Simulation summary

With HSE06, we obtain for monoclinic bismuth vanadate in No. 5 a lattice constant a of 7.842 Å, a lattice constant b of 5.684 Å, a lattice constant c of 5.313 Å, a density of 5.475 g/cm³, a mean distance to the nearest neighbour of 1.769 Å and a β of the conventional cell of 123.9 °. In the lab, BiVO4 (pucherite, Pbcn) shows a density of 6.63 g/cm³ (calculated from unit cell, X-ray).